DFT results

Compound & Symmetry & Method & Bulk modulus B [GPa] \\
\hline
orthorhombic V$_{2}$NiPtSi$_{2}$ & Pmn2$_{1}$, No. 31 & r²SCAN & 178 \\